DFT results

LAK predicts that rock-salt magnesium oxide has a theoretical energy band gap of 5.96 eV. Experiment gives it a band gap of 7.8 eV (rock-salt, approximate). r2SCAN0 predicts that GaInPSb (space group Pmm2) (-2% isotropic strain within the (001) plane) has a theoretical energy band gap of 1.05 eV. r2SCAN meta-GGA gives a nanosheet of SeTaTe (in the MoTeSe lattice) a theoretical energy band gap of 0.00 eV. HSE06@PBE predicts that Pb2ZnF6 (lead zinc fluoride) (space group I4/mmm) has a theoretical energy band gap of 5.83 eV. HSE06 hybrid DFT gives SnPbSi3Ge5 (space group P1) a theoretical energy band gap of 0.78 eV. PBEsol0 gives ordered HgSe0.5Te0.5 (space group P3m1) (in the Cd2SeTe lattice) (remark: doubtful: the k-mesh, or the interpolation on it, may be too coarse) a theoretical energy band gap of 0.63 eV. r2SCAN meta-GGA gives AgIO4 (space group I-42m) a theoretical energy band gap of 0.22 eV. In the lab, AgIO4 (I41/a) shows an optical gap of 1.69 eV (powder, direct, UV-vis diffuse reflectance). r2SCAN+rVV10 gives Co2Ge3Pt2Si (space group Pm) a theoretical energy band gap of 0.00 eV.